{"compound": "Ti2N", "space_group": "P42/mnm", "system": "dissolved Zr, rich limits set by the pure elements or spontaneous vacancies, ignoring other compounds", "method": "DFT (r2SCAN)", "remark": "this method missed its lab check", "equilibrium activation energy for diffusion by the Ti vacancy mechanism, relative to its most stable site (Ti-rich limit) [eV]": 6.11, "equilibrium activation energy for diffusion by the Ti vacancy mechanism, relative to its most stable site (N-rich limit) [eV]": 3.91}
{"compound": "silanol-terminated SiO2 (α-cristobalite, (101) face) with 4.9 single ≡Si–OH sites per nm²", "system": "surface O atom (bonded to Si, and to Sb of the adsorbate; 0.4 Å below the adsorbate-free surface's top heavy atom) beside the adsorbed product of the step O-H* + SbBr3 → O-SbBr2* + HBr, adsorption density 0.61 nm⁻²", "method": "r2SCAN ΔSCF on r2SCAN+rVV10 geometries", "remark": "its lab check passed, but had no case like this; the product may have lower forms; less sure, as electrons probably drifted into a level that the hole pulls down", "O 1s core ionization energy (relative to the vacuum level of the surface with no adsorbate, calibrated using one experimental peak) [eV]": 537.03, "ΔBE(O 1s) vs. the substrate peak [eV]": -0.94, "final-state (screening) contribution to the O 1s binding energy shift from the substrate line [eV]": -0.73}